Simulation summary

Within hybrid DFT (HSE06), a C_{O}-Ti_{In} pair in bixbyite diindium trioxide (charge +2, spin 1/2, on the In site with 6 O at a mean 2.19 Å, about C1 symmetry, nucleus: In with 5 O at 2.12 to 2.16 Å, 3.46 Å from the atom with the most spin) is found to have a ¹¹⁵In nuclear quadrupole coupling constant of 242 MHz, a nuclear quadrupole coupling asymmetry η of 0.34, a local spin population from Voronoi analysis of 0.005 electrons, a s-projected spin magnetization within the atom's PAW sphere of 0.001 electrons, a p contribution to the site's PAW-sphere spin magnetisation of 0.002 electrons and a d-projected spin magnetization within the atom's PAW sphere of 0.001 electrons.